{"compound": "Ca4HfO6", "space_group": "R-3c, no. 167", "system": "temperature: 300, mass of: Ca, mass: 87.6", "method": "Boltzmann equation in the hybrid HSE06, with Ca's mass set to 87.6", "coherence fraction κ_C/κ_L at 300 K (HSE06 phonon BTE, one element's mass changed) [%]": 33.08, "HSE06-BTE ratio of four-phonon to total scattering for heat-conducting modes at T = 300 K, with the mass of one atomic species altered [%]": 14.1, "Λ_50% of κ_L accumulation (300 K, BTE, HSE06, one element's mass changed) [nm]": 4.9, "a-axis lattice thermal conductivity at 300 K (BTE, HSE06, atomic mass of one element modified) [W/(m·K)]": 1.51, "HSE06 phonon thermal conductivity in the b direction at 300 K from Boltzmann transport theory with one element's mass artificially altered [W/(m·K)]": 1.51, "c-axis lattice thermal conductivity κ_l at T = 300 K from Boltzmann transport with the HSE06 hybrid functional and a modified mass for one element [W/(m·K)]": 2.62}
{"compound": "BaCu2O2", "space_group": "I41/amd", "system": "temperature: 300, mass of: Cu, mass: 16.0", "method": "Boltzmann equation in the hybrid HSE06, with Cu's mass set to 16", "coherence fraction κ_C/κ_L at 300 K (HSE06 phonon BTE, one element's mass changed) [%]": 10.57, "HSE06-BTE ratio of four-phonon to total scattering for heat-conducting modes at T = 300 K, with the mass of one atomic species altered [%]": 21.0, "Λ_50% of κ_L accumulation (300 K, BTE, HSE06, one element's mass changed) [nm]": 6.1, "a-axis lattice thermal conductivity at 300 K (BTE, HSE06, atomic mass of one element modified) [W/(m·K)]": 3.94, "HSE06 phonon thermal conductivity in the b direction at 300 K from Boltzmann transport theory with one element's mass artificially altered [W/(m·K)]": 3.94, "c-axis lattice thermal conductivity κ_l at T = 300 K from Boltzmann transport with the HSE06 hybrid functional and a modified mass for one element [W/(m·K)]": 2.00}
{"compound": "Y6TeO12", "space_group": "R-3, no. 148", "system": "temperature: 300, mass of: Te, mass: 96.0", "method": "Boltzmann equation in the hybrid HSE06, with Te's mass set to 96", "coherence fraction κ_C/κ_L at 300 K (HSE06 phonon BTE, one element's mass changed) [%]": 7.46, "HSE06-BTE ratio of four-phonon to total scattering for heat-conducting modes at T = 300 K, with the mass of one atomic species altered [%]": 7.3, "Λ_50% of κ_L accumulation (300 K, BTE, HSE06, one element's mass changed) [nm]": 43.5, "a-axis lattice thermal conductivity at 300 K (BTE, HSE06, atomic mass of one element modified) [W/(m·K)]": 5.27, "HSE06 phonon thermal conductivity in the b direction at 300 K from Boltzmann transport theory with one element's mass artificially altered [W/(m·K)]": 5.27, "c-axis lattice thermal conductivity κ_l at T = 300 K from Boltzmann transport with the HSE06 hybrid functional and a modified mass for one element [W/(m·K)]": 6.68}
{"compound": "GaAlO3", "space_group": "Pna2_1, no. 33", "system": "temperature: 300, mass of: Ga, mass: 27.0", "method": "Boltzmann equation in the hybrid HSE06, with Ga's mass set to 27", "coherence fraction κ_C/κ_L at 300 K (HSE06 phonon BTE, one element's mass changed) [%]": 19.86, "HSE06-BTE ratio of four-phonon to total scattering for heat-conducting modes at T = 300 K, with the mass of one atomic species altered [%]": 10.6, "Λ_50% of κ_L accumulation (300 K, BTE, HSE06, one element's mass changed) [nm]": 22.8, "a-axis lattice thermal conductivity at 300 K (BTE, HSE06, atomic mass of one element modified) [W/(m·K)]": 6.78, "HSE06 phonon thermal conductivity in the b direction at 300 K from Boltzmann transport theory with one element's mass artificially altered [W/(m·K)]": 5.36, "c-axis lattice thermal conductivity κ_l at T = 300 K from Boltzmann transport with the HSE06 hybrid functional and a modified mass for one element [W/(m·K)]": 5.34}
{"compound": "Li2SiS3", "space_group": "Cmc2_1, no. 36", "system": "temperature: 300, mass of: Li, mass: 63.5", "method": "Boltzmann equation in the hybrid HSE06, with Li's mass set to 63.5", "coherence fraction κ_C/κ_L at 300 K (HSE06 phonon BTE, one element's mass changed) [%]": 5.32, "HSE06-BTE ratio of four-phonon to total scattering for heat-conducting modes at T = 300 K, with the mass of one atomic species altered [%]": 15.7, "Λ_50% of κ_L accumulation (300 K, BTE, HSE06, one element's mass changed) [nm]": 78.1, "a-axis lattice thermal conductivity at 300 K (BTE, HSE06, atomic mass of one element modified) [W/(m·K)]": 2.29, "HSE06 phonon thermal conductivity in the b direction at 300 K from Boltzmann transport theory with one element's mass artificially altered [W/(m·K)]": 2.65, "c-axis lattice thermal conductivity κ_l at T = 300 K from Boltzmann transport with the HSE06 hybrid functional and a modified mass for one element [W/(m·K)]": 3.33}
{"compound": "OsAl3", "space_group": "P4_2/mnm, no. 136", "system": "temperature: 300, mass of: Os, mass: 55.8", "method": "Boltzmann equation in the hybrid HSE06, with Os's mass set to 55.8", "coherence fraction κ_C/κ_L at 300 K (HSE06 phonon BTE, one element's mass changed) [%]": 2.71, "HSE06-BTE ratio of four-phonon to total scattering for heat-conducting modes at T = 300 K, with the mass of one atomic species altered [%]": 3.8, "Λ_50% of κ_L accumulation (300 K, BTE, HSE06, one element's mass changed) [nm]": 79.4, "a-axis lattice thermal conductivity at 300 K (BTE, HSE06, atomic mass of one element modified) [W/(m·K)]": 12.11, "HSE06 phonon thermal conductivity in the b direction at 300 K from Boltzmann transport theory with one element's mass artificially altered [W/(m·K)]": 12.11, "c-axis lattice thermal conductivity κ_l at T = 300 K from Boltzmann transport with the HSE06 hybrid functional and a modified mass for one element [W/(m·K)]": 9.98}
{"compound": "β-RuP4", "system": "temperature: 300, mass of: Ru, mass: 31.0", "method": "Boltzmann equation in the hybrid HSE06, with Ru's mass set to 31", "coherence fraction κ_C/κ_L at 300 K (HSE06 phonon BTE, one element's mass changed) [%]": 0.35, "HSE06-BTE ratio of four-phonon to total scattering for heat-conducting modes at T = 300 K, with the mass of one atomic species altered [%]": 1.5, "Λ_50% of κ_L accumulation (300 K, BTE, HSE06, one element's mass changed) [nm]": 177.4, "a-axis lattice thermal conductivity at 300 K (BTE, HSE06, atomic mass of one element modified) [W/(m·K)]": 45.79, "HSE06 phonon thermal conductivity in the b direction at 300 K from Boltzmann transport theory with one element's mass artificially altered [W/(m·K)]": 47.54, "c-axis lattice thermal conductivity κ_l at T = 300 K from Boltzmann transport with the HSE06 hybrid functional and a modified mass for one element [W/(m·K)]": 45.58}
{"compound": "Sr2Zr7O16", "space_group": "R-3, no. 148", "system": "temperature: 300, grain: 20, mass of: Sr, mass: 20.5", "method": "Boltzmann equation in the hybrid HSE06, with Sr's mass set to 20.5", "coherence fraction κ_C/κ_L at 300 K (HSE06 phonon BTE, one element's mass changed) [%]": 12.57, "HSE06-BTE ratio of four-phonon to total scattering for heat-conducting modes at T = 300 K, with the mass of one atomic species altered [%]": 3.5, "Λ_50% of κ_L accumulation (300 K, BTE, HSE06, one element's mass changed) [nm]": 35.8, "a-axis lattice thermal conductivity at 300 K (BTE, HSE06, atomic mass of one element modified) [W/(m·K)]": 5.53, "HSE06 phonon thermal conductivity in the b direction at 300 K from Boltzmann transport theory with one element's mass artificially altered [W/(m·K)]": 5.53, "c-axis lattice thermal conductivity κ_l at T = 300 K from Boltzmann transport with the HSE06 hybrid functional and a modified mass for one element [W/(m·K)]": 5.99}
{"compound": "GaAlAsP", "space_group": "I2_12_12_1, no. 24", "system": "temperature: 300, mass of: As, mass: 31.0", "method": "Boltzmann equation in the hybrid HSE06, with As's mass set to 31", "coherence fraction κ_C/κ_L at 300 K (HSE06 phonon BTE, one element's mass changed) [%]": 0.27, "HSE06-BTE ratio of four-phonon to total scattering for heat-conducting modes at T = 300 K, with the mass of one atomic species altered [%]": 6.0, "Λ_50% of κ_L accumulation (300 K, BTE, HSE06, one element's mass changed) [nm]": 454.7, "a-axis lattice thermal conductivity at 300 K (BTE, HSE06, atomic mass of one element modified) [W/(m·K)]": 45.94, "HSE06 phonon thermal conductivity in the b direction at 300 K from Boltzmann transport theory with one element's mass artificially altered [W/(m·K)]": 45.70, "c-axis lattice thermal conductivity κ_l at T = 300 K from Boltzmann transport with the HSE06 hybrid functional and a modified mass for one element [W/(m·K)]": 38.07}
{"compound": "CdSnSbP", "space_group": "Cc", "system": "temperature: 300, mass of: P, mass: 121.8", "method": "Boltzmann equation in the hybrid HSE06, with P's mass set to 121.8", "coherence fraction κ_C/κ_L at 300 K (HSE06 phonon BTE, one element's mass changed) [%]": 1.00, "HSE06-BTE ratio of four-phonon to total scattering for heat-conducting modes at T = 300 K, with the mass of one atomic species altered [%]": 11.0, "Λ_50% of κ_L accumulation (300 K, BTE, HSE06, one element's mass changed) [nm]": 214.6, "a-axis lattice thermal conductivity at 300 K (BTE, HSE06, atomic mass of one element modified) [W/(m·K)]": 6.89, "HSE06 phonon thermal conductivity in the b direction at 300 K from Boltzmann transport theory with one element's mass artificially altered [W/(m·K)]": 6.56, "c-axis lattice thermal conductivity κ_l at T = 300 K from Boltzmann transport with the HSE06 hybrid functional and a modified mass for one element [W/(m·K)]": 7.25}
{"compound": "Mg4ZnSe5", "space_group": "P2_1, no. 4", "system": "temperature: 300, grain: 20, mass of: Zn, mass: 24.3", "method": "Boltzmann equation in the hybrid HSE06, with Zn's mass set to 24.3", "coherence fraction κ_C/κ_L at 300 K (HSE06 phonon BTE, one element's mass changed) [%]": 2.10, "HSE06-BTE ratio of four-phonon to total scattering for heat-conducting modes at T = 300 K, with the mass of one atomic species altered [%]": 15.0, "Λ_50% of κ_L accumulation (300 K, BTE, HSE06, one element's mass changed) [nm]": 93.9, "a-axis lattice thermal conductivity at 300 K (BTE, HSE06, atomic mass of one element modified) [W/(m·K)]": 14.96, "HSE06 phonon thermal conductivity in the b direction at 300 K from Boltzmann transport theory with one element's mass artificially altered [W/(m·K)]": 16.63, "c-axis lattice thermal conductivity κ_l at T = 300 K from Boltzmann transport with the HSE06 hybrid functional and a modified mass for one element [W/(m·K)]": 14.60}
{"compound": "MgZn3O4", "space_group": "P-43m", "system": "temperature: 300, mass of: Mg, mass: 176.0", "method": "Boltzmann equation in the hybrid HSE06, with Mg's mass set to 176", "coherence fraction κ_C/κ_L at 300 K (HSE06 phonon BTE, one element's mass changed) [%]": 1.22, "HSE06-BTE ratio of four-phonon to total scattering for heat-conducting modes at T = 300 K, with the mass of one atomic species altered [%]": 6.4, "Λ_50% of κ_L accumulation (300 K, BTE, HSE06, one element's mass changed) [nm]": 132.5, "a-axis lattice thermal conductivity at 300 K (BTE, HSE06, atomic mass of one element modified) [W/(m·K)]": 32.31, "HSE06 phonon thermal conductivity in the b direction at 300 K from Boltzmann transport theory with one element's mass artificially altered [W/(m·K)]": 32.31, "c-axis lattice thermal conductivity κ_l at T = 300 K from Boltzmann transport with the HSE06 hybrid functional and a modified mass for one element [W/(m·K)]": 32.31}
{"compound": "Cu2CdSiTe2S2", "space_group": "C2, no. 5", "system": "temperature: 300, mass of: Cd, mass: 65.0", "method": "Boltzmann equation in the hybrid HSE06, with Cd's mass set to 65", "coherence fraction κ_C/κ_L at 300 K (HSE06 phonon BTE, one element's mass changed) [%]": 2.36, "HSE06-BTE ratio of four-phonon to total scattering for heat-conducting modes at T = 300 K, with the mass of one atomic species altered [%]": 13.5, "Λ_50% of κ_L accumulation (300 K, BTE, HSE06, one element's mass changed) [nm]": 112.5, "a-axis lattice thermal conductivity at 300 K (BTE, HSE06, atomic mass of one element modified) [W/(m·K)]": 3.52, "HSE06 phonon thermal conductivity in the b direction at 300 K from Boltzmann transport theory with one element's mass artificially altered [W/(m·K)]": 3.76, "c-axis lattice thermal conductivity κ_l at T = 300 K from Boltzmann transport with the HSE06 hybrid functional and a modified mass for one element [W/(m·K)]": 3.78}
{"compound": "CdZn4Te5", "space_group": "P3m1", "system": "temperature: 300, mass of: Cd, mass: 24.3", "method": "Boltzmann equation in the hybrid HSE06, with Cd's mass set to 24.3", "coherence fraction κ_C/κ_L at 300 K (HSE06 phonon BTE, one element's mass changed) [%]": 1.70, "HSE06-BTE ratio of four-phonon to total scattering for heat-conducting modes at T = 300 K, with the mass of one atomic species altered [%]": 17.3, "Λ_50% of κ_L accumulation (300 K, BTE, HSE06, one element's mass changed) [nm]": 263.9, "a-axis lattice thermal conductivity at 300 K (BTE, HSE06, atomic mass of one element modified) [W/(m·K)]": 10.09, "HSE06 phonon thermal conductivity in the b direction at 300 K from Boltzmann transport theory with one element's mass artificially altered [W/(m·K)]": 10.09, "c-axis lattice thermal conductivity κ_l at T = 300 K from Boltzmann transport with the HSE06 hybrid functional and a modified mass for one element [W/(m·K)]": 7.18}
{"compound": "ScGaO3", "space_group": "C2/m, no. 12", "system": "temperature: 300, mass of: Sc, mass: 69.7", "method": "Boltzmann equation in the hybrid HSE06, with Sc's mass set to 69.7", "coherence fraction κ_C/κ_L at 300 K (HSE06 phonon BTE, one element's mass changed) [%]": 1.23, "HSE06-BTE ratio of four-phonon to total scattering for heat-conducting modes at T = 300 K, with the mass of one atomic species altered [%]": 3.7, "Λ_50% of κ_L accumulation (300 K, BTE, HSE06, one element's mass changed) [nm]": 75.2, "a-axis lattice thermal conductivity at 300 K (BTE, HSE06, atomic mass of one element modified) [W/(m·K)]": 14.93, "HSE06 phonon thermal conductivity in the b direction at 300 K from Boltzmann transport theory with one element's mass artificially altered [W/(m·K)]": 31.27, "c-axis lattice thermal conductivity κ_l at T = 300 K from Boltzmann transport with the HSE06 hybrid functional and a modified mass for one element [W/(m·K)]": 17.83}
{"compound": "In2AlP3", "space_group": "I-4m2, no. 119", "system": "temperature: 300, mass of: Al, mass: 69.7", "method": "Boltzmann equation in the hybrid HSE06, with Al's mass set to 69.7", "coherence fraction κ_C/κ_L at 300 K (HSE06 phonon BTE, one element's mass changed) [%]": 0.07, "HSE06-BTE ratio of four-phonon to total scattering for heat-conducting modes at T = 300 K, with the mass of one atomic species altered [%]": 21.2, "Λ_50% of κ_L accumulation (300 K, BTE, HSE06, one element's mass changed) [nm]": 505.8, "a-axis lattice thermal conductivity at 300 K (BTE, HSE06, atomic mass of one element modified) [W/(m·K)]": 52.38, "HSE06 phonon thermal conductivity in the b direction at 300 K from Boltzmann transport theory with one element's mass artificially altered [W/(m·K)]": 52.38, "c-axis lattice thermal conductivity κ_l at T = 300 K from Boltzmann transport with the HSE06 hybrid functional and a modified mass for one element [W/(m·K)]": 34.96}
{"compound": "Al3O3(PO4)", "space_group": "R3m, no. 160", "system": "temperature: 300, mass of: Al, mass: 138.9", "method": "Boltzmann equation in the hybrid HSE06, with Al's mass set to 138.9", "coherence fraction κ_C/κ_L at 300 K (HSE06 phonon BTE, one element's mass changed) [%]": 2.06, "HSE06-BTE ratio of four-phonon to total scattering for heat-conducting modes at T = 300 K, with the mass of one atomic species altered [%]": 9.9, "Λ_50% of κ_L accumulation (300 K, BTE, HSE06, one element's mass changed) [nm]": 60.0, "a-axis lattice thermal conductivity at 300 K (BTE, HSE06, atomic mass of one element modified) [W/(m·K)]": 12.24, "HSE06 phonon thermal conductivity in the b direction at 300 K from Boltzmann transport theory with one element's mass artificially altered [W/(m·K)]": 12.24, "c-axis lattice thermal conductivity κ_l at T = 300 K from Boltzmann transport with the HSE06 hybrid functional and a modified mass for one element [W/(m·K)]": 11.64}
{"compound": "ZnBeSe2", "space_group": "I-42d, no. 122", "system": "temperature: 300, grain: 20, mass of: Be, mass: 65.4", "method": "Boltzmann equation in the hybrid HSE06, with Be's mass set to 65.4", "coherence fraction κ_C/κ_L at 300 K (HSE06 phonon BTE, one element's mass changed) [%]": 1.29, "HSE06-BTE ratio of four-phonon to total scattering for heat-conducting modes at T = 300 K, with the mass of one atomic species altered [%]": 9.4, "Λ_50% of κ_L accumulation (300 K, BTE, HSE06, one element's mass changed) [nm]": 130.9, "a-axis lattice thermal conductivity at 300 K (BTE, HSE06, atomic mass of one element modified) [W/(m·K)]": 18.61, "HSE06 phonon thermal conductivity in the b direction at 300 K from Boltzmann transport theory with one element's mass artificially altered [W/(m·K)]": 18.61, "c-axis lattice thermal conductivity κ_l at T = 300 K from Boltzmann transport with the HSE06 hybrid functional and a modified mass for one element [W/(m·K)]": 17.82}
{"compound": "Mg3WN4", "space_group": "Pmn21", "system": "temperature: 300, mass of: W, mass: 28.1", "method": "Boltzmann equation in the hybrid HSE06, with W's mass set to 28.1", "coherence fraction κ_C/κ_L at 300 K (HSE06 phonon BTE, one element's mass changed) [%]": 0.76, "HSE06-BTE ratio of four-phonon to total scattering for heat-conducting modes at T = 300 K, with the mass of one atomic species altered [%]": 2.9, "Λ_50% of κ_L accumulation (300 K, BTE, HSE06, one element's mass changed) [nm]": 130.3, "a-axis lattice thermal conductivity at 300 K (BTE, HSE06, atomic mass of one element modified) [W/(m·K)]": 43.33, "HSE06 phonon thermal conductivity in the b direction at 300 K from Boltzmann transport theory with one element's mass artificially altered [W/(m·K)]": 38.37, "c-axis lattice thermal conductivity κ_l at T = 300 K from Boltzmann transport with the HSE06 hybrid functional and a modified mass for one element [W/(m·K)]": 45.55}
{"compound": "CaPo", "space_group": "Fm-3m", "system": "temperature: 300, mass of: Ca, mass: 60.0", "method": "Boltzmann equation in the hybrid HSE06, with Ca's mass set to 60", "coherence fraction κ_C/κ_L at 300 K (HSE06 phonon BTE, one element's mass changed) [%]": 0.70, "HSE06-BTE ratio of four-phonon to total scattering for heat-conducting modes at T = 300 K, with the mass of one atomic species altered [%]": 14.8, "Λ_50% of κ_L accumulation (300 K, BTE, HSE06, one element's mass changed) [nm]": 36.8, "a-axis lattice thermal conductivity at 300 K (BTE, HSE06, atomic mass of one element modified) [W/(m·K)]": 6.31, "HSE06 phonon thermal conductivity in the b direction at 300 K from Boltzmann transport theory with one element's mass artificially altered [W/(m·K)]": 6.31, "c-axis lattice thermal conductivity κ_l at T = 300 K from Boltzmann transport with the HSE06 hybrid functional and a modified mass for one element [W/(m·K)]": 6.31}
{"compound": "La2Sn2O7", "space_group": "Fd-3m", "system": "temperature: 300, grain: 20, mass of: La, mass: 24.3", "method": "Boltzmann equation in the hybrid HSE06, with La's mass set to 24.3", "coherence fraction κ_C/κ_L at 300 K (HSE06 phonon BTE, one element's mass changed) [%]": 8.75, "HSE06-BTE ratio of four-phonon to total scattering for heat-conducting modes at T = 300 K, with the mass of one atomic species altered [%]": 4.4, "Λ_50% of κ_L accumulation (300 K, BTE, HSE06, one element's mass changed) [nm]": 56.4, "a-axis lattice thermal conductivity at 300 K (BTE, HSE06, atomic mass of one element modified) [W/(m·K)]": 7.59, "HSE06 phonon thermal conductivity in the b direction at 300 K from Boltzmann transport theory with one element's mass artificially altered [W/(m·K)]": 7.59, "c-axis lattice thermal conductivity κ_l at T = 300 K from Boltzmann transport with the HSE06 hybrid functional and a modified mass for one element [W/(m·K)]": 7.59}
{"compound": "Cs2Mg3Te4", "space_group": "Ibam, no. 72", "system": "temperature: 300, mass of: Mg, mass: 72.0", "method": "Boltzmann equation in the hybrid HSE06, with Mg's mass set to 72", "coherence fraction κ_C/κ_L at 300 K (HSE06 phonon BTE, one element's mass changed) [%]": 18.52, "HSE06-BTE ratio of four-phonon to total scattering for heat-conducting modes at T = 300 K, with the mass of one atomic species altered [%]": 20.5, "Λ_50% of κ_L accumulation (300 K, BTE, HSE06, one element's mass changed) [nm]": 6.6, "a-axis lattice thermal conductivity at 300 K (BTE, HSE06, atomic mass of one element modified) [W/(m·K)]": 0.64, "HSE06 phonon thermal conductivity in the b direction at 300 K from Boltzmann transport theory with one element's mass artificially altered [W/(m·K)]": 0.54, "c-axis lattice thermal conductivity κ_l at T = 300 K from Boltzmann transport with the HSE06 hybrid functional and a modified mass for one element [W/(m·K)]": 0.33}
{"compound": "Li2CaGeO4", "space_group": "I-42m", "system": "temperature: 300, mass of: Ca, mass: 137.3", "method": "Boltzmann equation in the hybrid HSE06, with Ca's mass set to 137.3", "coherence fraction κ_C/κ_L at 300 K (HSE06 phonon BTE, one element's mass changed) [%]": 6.26, "HSE06-BTE ratio of four-phonon to total scattering for heat-conducting modes at T = 300 K, with the mass of one atomic species altered [%]": 11.8, "Λ_50% of κ_L accumulation (300 K, BTE, HSE06, one element's mass changed) [nm]": 45.4, "a-axis lattice thermal conductivity at 300 K (BTE, HSE06, atomic mass of one element modified) [W/(m·K)]": 5.19, "HSE06 phonon thermal conductivity in the b direction at 300 K from Boltzmann transport theory with one element's mass artificially altered [W/(m·K)]": 5.19, "c-axis lattice thermal conductivity κ_l at T = 300 K from Boltzmann transport with the HSE06 hybrid functional and a modified mass for one element [W/(m·K)]": 3.86}
{"compound": "CuAl3As2Te2", "space_group": "P-4m2, no. 115", "system": "temperature: 300, grain: 20, mass of: Te, mass: 79.0", "method": "Boltzmann equation in the hybrid HSE06, with Te's mass set to 79", "coherence fraction κ_C/κ_L at 300 K (HSE06 phonon BTE, one element's mass changed) [%]": 0.51, "HSE06-BTE ratio of four-phonon to total scattering for heat-conducting modes at T = 300 K, with the mass of one atomic species altered [%]": 14.2, "Λ_50% of κ_L accumulation (300 K, BTE, HSE06, one element's mass changed) [nm]": 98.4, "a-axis lattice thermal conductivity at 300 K (BTE, HSE06, atomic mass of one element modified) [W/(m·K)]": 15.98, "HSE06 phonon thermal conductivity in the b direction at 300 K from Boltzmann transport theory with one element's mass artificially altered [W/(m·K)]": 15.98, "c-axis lattice thermal conductivity κ_l at T = 300 K from Boltzmann transport with the HSE06 hybrid functional and a modified mass for one element [W/(m·K)]": 8.01}